Calculated properties

Task: estimate the HISS result for a Ti substitutional on W (TiW) in tungstenite (WS2) (#194) (total spin moment of 0 μB in the 0 charge state and 1 μB in the -1 charge state) (remark: such values missed their lab check).
Answer: emission width at 0 K (electron capture at charge 0) 0.03 eV and emission width at 0 K (hole capture at charge -1) 0.03 eV